First-principles data

| crystal | space group | case | method | remark | result |
|---|---|---|---|---|---|
| zincblende ZnS | - | defect pair of Na at the Zn position and Na at the Zn position, lowest formation energy configuration for each q | HSE06 | not checked against measurements | lowest principal elastic dipole moment at charge 0 (positive sign: defect expands the lattice) 3.7 eV; intermediate principal elastic dipole component, charge 0 (sign convention: positive = expansive) 13.7 eV; P1 in the 0 charge state (elastic dipole principal values ordered P1 ≥ P2 ≥ P3, positive for dilatation of the crystal) 15.0 eV |
| GaAs | - | defect pair of Te at the As position and Si at the As position, lowest formation energy configuration for each q | HSE06 | - | lowest principal elastic dipole moment at charge 0 (positive sign: defect expands the lattice) 5.3 eV; intermediate principal elastic dipole component, charge 0 (sign convention: positive = expansive) 5.3 eV; P1 in the 0 charge state (elastic dipole principal values ordered P1 ≥ P2 ≥ P3, positive for dilatation of the crystal) 5.4 eV |
| monoclinic HfO2 | P21/c | Sn on Hf's site next to interstitial Cu, in its lowest form at each charge | r2SCAN | the supercell may bias an open shell's anisotropy; not checked against measurements | lowest diagonal component of the elastic dipole tensor in its principal axes, for charge state +2 and a Fermi level at the valence band edge (positive if it swells the crystal) 3.2 eV; elastic dipole tensor, middle principal component, q = +2, EF at VBM, positive if the defect expands the lattice 9.6 eV; highest principal component of the elastic dipole tensor, P_max (charge state +2, Fermi level at the valence band maximum, positive for expansion of the host) 13.4 eV |
| alpha-Al2O3 | - | Co at an interstitial site, at the lowest point of the migration energy curve | r2SCAN | the supercell may bias an open shell's anisotropy; not checked against measurements | lowest diagonal component of the elastic dipole tensor in its principal axes, for charge state +3 and a Fermi level at the valence band edge (positive if it swells the crystal) 6.6 eV; elastic dipole tensor, middle principal component, q = +3, EF at VBM, positive if the defect expands the lattice 6.6 eV; highest principal component of the elastic dipole tensor, P_max (charge state +3, Fermi level at the valence band maximum, positive for expansion of the host) 46.3 eV |
| CaF2 | Fm-3m | La on Ca's site next to O on F's site, in its lowest form at each charge | r2SCAN | the supercell may bias an open shell's anisotropy; not checked against measurements | lowest diagonal component of the elastic dipole tensor in its principal axes, for charge state +1 and a Fermi level at the valence band edge (positive if it swells the crystal) 3.9 eV; elastic dipole tensor, middle principal component, q = +1, EF at VBM, positive if the defect expands the lattice 8.2 eV; highest principal component of the elastic dipole tensor, P_max (charge state +1, Fermi level at the valence band maximum, positive for expansion of the host) 8.6 eV |
| beta-Si3N4 | P63/m | defect pair of C at the Si position and C at the N position, lowest formation energy configuration for each q | r2SCAN | the supercell may bias an open shell's anisotropy; not checked against measurements | lowest principal elastic dipole moment at charge 0 (positive sign: defect expands the lattice) -17.2 eV; intermediate principal elastic dipole component, charge 0 (sign convention: positive = expansive) -10.4 eV; P1 in the 0 charge state (elastic dipole principal values ordered P1 ≥ P2 ≥ P3, positive for dilatation of the crystal) -7.2 eV |
| zincblende BN | - | defect pair of H at an interstitial site and S at the N position, lowest formation energy configuration for each q | DD-r²SCAN | not checked against measurements | lowest principal elastic dipole moment at charge 0 (positive sign: defect expands the lattice) 32.9 eV; intermediate principal elastic dipole component, charge 0 (sign convention: positive = expansive) 32.9 eV; P1 in the 0 charge state (elastic dipole principal values ordered P1 ≥ P2 ≥ P3, positive for dilatation of the crystal) 33.5 eV |
| 4H-SiC | - | defect pair of H at an interstitial site and a Si vacancy, lowest formation energy configuration for each q | r2SCAN | not checked against measurements | lowest principal elastic dipole moment at charge 0 (positive sign: defect expands the lattice) 3.1 eV; intermediate principal elastic dipole component, charge 0 (sign convention: positive = expansive) 5.9 eV; P1 in the 0 charge state (elastic dipole principal values ordered P1 ≥ P2 ≥ P3, positive for dilatation of the crystal) 6.9 eV |
| Si | - | defect pair of H at an interstitial site and substitutional S, lowest formation energy configuration for each q | HSE06 | - | lowest principal elastic dipole moment at charge 0 (positive sign: defect expands the lattice) 1.8 eV; intermediate principal elastic dipole component, charge 0 (sign convention: positive = expansive) 1.8 eV; P1 in the 0 charge state (elastic dipole principal values ordered P1 ≥ P2 ≥ P3, positive for dilatation of the crystal) 3.6 eV |
| zircon-type ZrSiO4 | - | defect pair of P at the Si position and La at the Zr position, lowest formation energy configuration for each q | HSE06 | not checked against measurements | lowest diagonal component of the elastic dipole tensor in its principal axes, for charge state -2 and a Fermi level at the valence band edge (positive if it swells the crystal) 28.2 eV; elastic dipole tensor, middle principal component, q = -2, EF at VBM, positive if the defect expands the lattice 31.8 eV; highest principal component of the elastic dipole tensor, P_max (charge state -2, Fermi level at the valence band maximum, positive for expansion of the host) 41.1 eV |
| GaN | - | defect pair of a N vacancy and S at the N position, lowest formation energy configuration for each q | DD-r²SCAN | not checked against measurements | lowest principal elastic dipole moment at charge 0 (positive sign: defect expands the lattice) 4.1 eV; intermediate principal elastic dipole component, charge 0 (sign convention: positive = expansive) 11.0 eV; P1 in the 0 charge state (elastic dipole principal values ordered P1 ≥ P2 ≥ P3, positive for dilatation of the crystal) 27.4 eV |
| β-Ga2O3 | C2/m | Be on Ga's site next to a vacancy of O, in its lowest form at each charge | HSE06 | not checked against measurements | lowest diagonal component of the elastic dipole tensor in its principal axes, for charge state -1 and a Fermi level at the valence band edge (positive if it swells the crystal) -12.4 eV; elastic dipole tensor, middle principal component, q = -1, EF at VBM, positive if the defect expands the lattice -1.6 eV; highest principal component of the elastic dipole tensor, P_max (charge state -1, Fermi level at the valence band maximum, positive for expansion of the host) 3.1 eV |
| MgO | - | defect pair of Ti at the Mg position and Sc at the Mg position, lowest formation energy configuration for each q | r2SCAN | the supercell may bias an open shell's anisotropy; not checked against measurements | lowest diagonal component of the elastic dipole tensor in its principal axes, for charge state +1 and a Fermi level at the valence band edge (positive if it swells the crystal) 5.0 eV; elastic dipole tensor, middle principal component, q = +1, EF at VBM, positive if the defect expands the lattice 7.8 eV; highest principal component of the elastic dipole tensor, P_max (charge state +1, Fermi level at the valence band maximum, positive for expansion of the host) 9.8 eV |
| W | - | defect pair of a single vacancy and substitutional Ga, at the lowest point of the migration energy curve | r2SCAN | the same calculation in PBEsol missed its lab check | lowest eigenvalue of the elastic dipole tensor (positive for lattice expansion) -16.1 eV; intermediate eigenvalue of the elastic dipole tensor (positive for lattice expansion) -11.9 eV; elastic dipole tensor, max. principal value (> 0 for expansion) -11.9 eV |
| GaP | - | defect pair of H at an interstitial site and Cd at the Ga position, lowest formation energy configuration for each q | DD-r²SCAN | not checked against measurements | lowest principal elastic dipole moment at charge 0 (positive sign: defect expands the lattice) 9.8 eV; intermediate principal elastic dipole component, charge 0 (sign convention: positive = expansive) 9.8 eV; P1 in the 0 charge state (elastic dipole principal values ordered P1 ≥ P2 ≥ P3, positive for dilatation of the crystal) 10.4 eV |
| AlN | - | defect pair of a N vacancy and Hf at the Al position, lowest formation energy configuration for each q | r2SCAN | not checked against measurements | lowest diagonal component of the elastic dipole tensor in its principal axes, for charge state +1 and a Fermi level at the valence band edge (positive if it swells the crystal) 2.8 eV; elastic dipole tensor, middle principal component, q = +1, EF at VBM, positive if the defect expands the lattice 8.6 eV; highest principal component of the elastic dipole tensor, P_max (charge state +1, Fermi level at the valence band maximum, positive for expansion of the host) 9.7 eV |